Calculated properties

Task: estimate the r²SCAN+rVV10 result for Ge(110), with one H on each top Ge atom, after adsorbing 1.5 H per nm² (1.36 nm² cell) (remark: a rebuilt layer, which a real surface needn't reach; from a provisional projection).
Answer: average back-bond ICOHP to Ge before surface modification (bonds that stay intact, surface Ge that receives 1 added H) -5.29 eV and mean ICOHP of remaining germanium–germanium back bonds after the modification at surface Ge attached to 1 added H -5.32 eV